Calculated properties

| compound | system | method | remark | result |
|---|---|---|---|---|
| splitting of adsorbed HCHO into adsorbed HCO and one hydrogen adatom on the silicon-terminated (210) face of HfSi (axis lengths b < c < a) | - | optB88-vdW//rev-vdW-DF2 | the same calculation in rev-vdW-DF2 missed its lab check | activation barrier from the adsorbed reactant 0.79 eV; energy of the transition state relative to the gas-phase reactant -1.10 eV |
| chd* → cyclo[CH2CHCHCHCHCH]* + H* over molybdenum (110) precovered with 5.3 bromine atoms per nm² | 1.12 nm² cell, chd: 1,3-cyclohexadiene | RPBE//rev-vdW-DF2 | the layer rearranges into a higher form than its reference, and a lower one may exist; the reactant is unbound in this method, so this means little | activation barrier from the adsorbed reactant 0.29 eV |
| CH3CH2I(ads) → C2H5(ads) + I(ads) on Ru(0001) at a CH2CHCHCH2 precoverage of 2.0 nm⁻² | surface cell area 1.02 nm² | RPBE//rev-vdW-DF2 | the barrier may be too low, as DFT didn't follow the whole path | activation barrier from the adsorbed reactant 0.20 eV; reverse activation barrier from the separately adsorbed products 1.52 eV |
| reaction HfCp2NCl* → HfCp2N* + Cl* on Hf/N-terminated HfN(100) | - | r2SCAN+rVV10//rev-vdW-DF2 | the same calculation in rev-vdW-DF2 missed its lab check | activation barrier from the adsorbed reactant 0.92 eV |
| reaction Pt(CH3)2(CO)2* → Pt(CH3)(CO)2* + CH3* on Si-terminated PtSi(011) (axes b < a < c) precovered with 5.7 I per nm² | surface cell area 1.58 nm² | r2SCAN+rVV10//rev-vdW-DF2 | the same calculation in rev-vdW-DF2 missed its lab check on clean surfaces' barriers; the surface itself rearranges; the layer rearranges into a higher form than its reference, and a lower one may exist | activation barrier from the adsorbed reactant 1.80 eV; energy of the transition state relative to the gas-phase reactant 1.27 eV |
| CHCHNH2* → CHCHNH* + H* on the Ni/Si-terminated NiSi(010) surface (lattice parameters b < a < c) | - | r2SCAN+rVV10//rev-vdW-DF2 | the same calculation in rev-vdW-DF2 missed its lab check | activation barrier from the adsorbed reactant 0.70 eV |
| the reaction CH4* → CH3* + H* on Al/Co-terminated CoAl(110) precovered with 6.6 Al(CH3) per nm² | 0.91 nm² cell | rev-vdW-DF2 | this method missed its lab check on clean surfaces' barriers; the barrier may be too high, as the path starts above the reactants' lowest state | activation barrier from the adsorbed reactant 1.33 eV; energy of the transition state relative to the gas-phase reactant 1.23 eV; energy of the transition state less that on the clean surface, both relative to the gas 0.75 eV |
| reaction Ru(acac)2(CO)2* → Ru(acac)2(CO)* + CO* on Al-terminated RuAl(100) precovered with 1.9 CH3CH(CH2)CH3 per nm² | 1.61 nm² cell, acac: acetylacetonate | r2SCAN+rVV10//rev-vdW-DF2 | the same calculation in rev-vdW-DF2 missed its lab check on clean surfaces' barriers | activation barrier from the adsorbed reactant 0.86 eV; energy of the transition state relative to the gas-phase reactant -3.57 eV |
| the reaction Co(cyclo[C(CHCH3)CHCHCHCH])(EtCp)* → Co(EtCp)* + cyclo[C(CHCH3)CHCHCHCH]* on Co/Si-terminated CoSi2(110) | - | optB88-vdW//rev-vdW-DF2 | the same calculation in rev-vdW-DF2 missed its lab check | activation barrier from the adsorbed reactant 0.49 eV |
| reaction AlH(CH3)2* → AlH(CH3)* + CH3* on Al-terminated Al3Ta(110) whose surface already holds 8.6 CH3O per nm² | surface cell area 1.4 nm² | RPBE//rev-vdW-DF2 | the surface itself rearranges; the layer rearranges into a higher form than its reference, and a lower one may exist; an adsorbed state may be short-lived; the layer has a lower arrangement that the search missed; only an estimate, as no saddle converged; the reactant is unbound in this method, so this means little | activation barrier from the adsorbed reactant 1.77 eV |
| AlF2(ads) → AlF(ads) + F(ads) on Al-terminated NiAl(100) | - | RPBE//rev-vdW-DF2 | - | activation barrier from the adsorbed reactant 0.36 eV |
| surface reaction SiH3Cl(ads) → SiH2Cl(ads) + H(ads) on Co/Si-terminated CoSi(100) initially covered with 8.5 Cl adatoms per nm² | surface cell area 1.17 nm² | RPBE//rev-vdW-DF2 | the surface itself rearranges; an adsorbed state may be short-lived; the reactant is unbound in this method, so this means little | activation barrier from the adsorbed reactant 1.93 eV |
| reaction Rh(hfac)(CO)2* → Rh(hfac)(CO)* + CO* on Rh(111) precovered with 4.5 C2H5 per nm² | 1.57 nm² cell, hfac: hexafluoroacetylacetonate | optB88-vdW//rev-vdW-DF2 | the same calculation in rev-vdW-DF2 missed its lab check on clean surfaces' barriers | activation barrier from the adsorbed reactant 0.18 eV; energy of the transition state relative to the gas-phase reactant -2.22 eV; energy of the transition state less that on the clean surface, both relative to the gas 0.81 eV |
| CH3CH2OH(ads) → CH3CHOH(ads) + H(ads) on Ir(111) at a CO precoverage of 7.8 nm⁻² | surface cell area 1.03 nm² | rev-vdW-DF2 | this method missed its lab check on clean surfaces' barriers; the layer rearranges into a higher form than its reference, and a lower one may exist | activation barrier from the adsorbed reactant 1.08 eV; reverse activation barrier from the separately adsorbed products 0.91 eV; energy of the transition state relative to the gas-phase reactant 0.53 eV; energy of the transition state less that on the clean surface, both relative to the gas 0.65 eV |
| Al(C2H5)Br2* → AlBr2* + C2H5* step on Al-terminated D0₂₃ ZrAl3(110) | - | r2SCAN+rVV10//rev-vdW-DF2 | the same calculation in rev-vdW-DF2 missed its lab check; the saddle is mainly another motion than the bond's breaking | activation barrier from the adsorbed reactant 0.30 eV; energy of the transition state relative to the gas-phase reactant -1.90 eV |
| dissociation of adsorbed CHNH into adsorbed HCN and H on Pt(111) | - | RPBE//rev-vdW-DF2 | - | activation barrier from the adsorbed reactant 1.40 eV |